Rh$_4$PtGa$_5$ (P4/mmm), (110)-oriented surface, 4.1 Å slab; LDA (remark: doubtful: it includes the strain energy of another functional's geometry); surface energy per unit area 1.9 J m-2
BaSr$_2$O$_3$ (Immm), (100)-oriented surface, 3.7 Å slab; PBEsol; calculated direct band gap 1.936 eV
HBiSe$_2$O$_6$ (Cc), isolated sheet, 3 layers thick; r²SCAN+D3(BJ); m$_e$* 0.98 m_e
In$_2$Al$_5$As$_4$Sb$_3$ (Cm), neutral As vacancy (V$_{As}$) (site 4 of 4), 42-atom supercell, referenced to the pure elements; PBEsol (remark: doubtful); formation energy 3.4 eV
AgSeO₃ (P1̄), 2D slab, 1 layer; LDA; electron affinity χ 6.3 eV
Hf$_2$MnIn (P4/mmm); r2SCAN; volume per atom 18 Å³/atom
UIrSi$_3$ (I4mm), (100)-oriented surface, 6.2 Å slab; PBEsol; net magnetization 0.5 μ_B/atom
KBr$_3$ (P-1), (001)-oriented surface, 7.0 Å slab; WC; electron affinity χ 3.8 eV
Ca$_3$MgNb$_2$N$_6$ (P1); r2SCAN; calculated density 3.855 g/cc; average nearest-neighbour interatomic distance 2.060 Å; a 6.012 Å; b-axis lattice constant 6.112 Å; c-axis lattice parameter 6.195 Å; average nearest-neighbor distance around Ca (CN = 5) 2.405 Å
Pt8Ga (I4/mmm), (100) surface, 8.3 Å film; HSE06; work function φ 5.2 eV
Y6In2NO (Fm-3m); PBEsol; formation energy -1.3 eV/atom
cubic ScF$_3$; PBEsol; Hill shear modulus 42.69 GPa; Hill-averaged Young's modulus 111.8 GPa; ν (Hill average) 0.309; polycrystalline longitudinal sound velocity 7.717 km/s; transverse wave speed c$_T$ in a polycrystalline solid 4.057 km/s; θ$_D$ from elastic constants 532.5 K
BaScAs (P4/nmm); optB88-vdW; average DOS within approximately ±0.4 eV of the Fermi level 1.025 states/eV per atom
Ga$_4$NP$_2$As (Pm), neutral As on the P site (As$_{P}$) (site 2 of 2), 32-atom simulation cell; PBEsol0 (remark: doubtful); calculated largest spacing between adjacent energy levels near the Fermi level 0.241 eV; calculated gap between the highest occupied and lowest unoccupied levels 0.241 eV
Tl2PtCl4Br2 (I4/mmm); HSE06; calculated direct band gap 2.654 eV; m$_h$* (harmonic average over directions) 1.101 m_e
Zr$_4$Ru (I4/m), (100)-oriented surface, 11.7 Å slab; HSE06 (remark: doubtful: it includes the strain energy of another functional's geometry); surface energy per unit area 2.0 J m-2
AlInGa6As2Sb6 (Cm); LDA (remark: doubtful: it includes the strain energy of another functional's geometry); formation energy -0.1 eV/atom
CsBiO$_2$ (C2/c), neutral Cu interstitial (Cu$_{i}$), 32-atom supercell, referenced to the pure elements; PBEsol; formation energy 2.0 eV
Hf$_2$Ti$_3$Al$_2$C$_3$ (R-3m), Sc at the Ti position (Sc$_{Ti}$) (3-fold site), site fraction 1/12; SG4 (remark: doubtful: it includes the strain energy of another functional's geometry); substitution energy 0.6 eV
CaFe2SiP, (100) film, about 8 Å thick, with Sr for the outermost Ca; PBEsol+DMFT; calculated VBM–CBM gap 0.0 eV
TiV$_3$O$_8$ (Immm); r2SCAN; volume per atom 10 Å³/atom
PbGe2Br6 (C2/m), sheet, 1 layer; r²SCAN+rVV10; electron affinity χ 4.1 eV
SrAg$_4$In$_8$ (C2/m), neutral H interstitial (H$_{i}$), 26-atom supercell, referenced to the pure elements; SevenNet-l3i5 (machine-learned potential); formation energy 0.6 eV
ZnN$_2$H$_4$Te (P2$_1$), neutral H vacancy (V$_{H}$) (site 1 of 4), 32-atom simulation cell; r²SCAN+D3(BJ)-ATM (remark: doubtful); calculated largest spacing between adjacent energy levels near the Fermi level 1.451 eV